Simulation summary

We ran r²SCAN on an In atom (with a share of the trapped electrons; neighbours O at 2.15, 2.15 and 2.22 Å; nearest metal Zn at 2.67 Å; 3.53 Å from the defect) at interstitial H (charge -1; as a hydroxyl; nearest metals Zn at 2.4 Å, In at 2.5 Å, Zn at 2.5 Å, Zn at 2.9 Å and Ga at 3.1 Å) in low-density amorphous structure of InGaZnO4 at 4.75 grams per cubic centimetre (remark: a learned potential made the glass; metals trap two of the electrons, and in HSE06 such forms are almost never as stable as charge +1) and found that its increase in s-electron count within the atomic sphere relative to the same atom without the defect is 0.23.

We ran transition-state theory on rev-vdW-DF2//r2SCAN+rVV10 on RuO4 adsorbed on a full inhibitor layer of trichloro(propyl)silane (bound by Si(nPr)Cl3 + H* → SiC3H7Cl2* + HCl; 2.6 per nm²) on non-crystalline Si3N4 with 4.3 surface NH2 and 4.3 surface NH per square nanometer (1.16 nm² cell) (remark: not checked against measurements; one patch of a glass that a learned potential made; the slab has a lower form; with estimated vibrations) and found that its log10(k_des/s⁻¹) for molecular desorption at 150 °C is 12.5.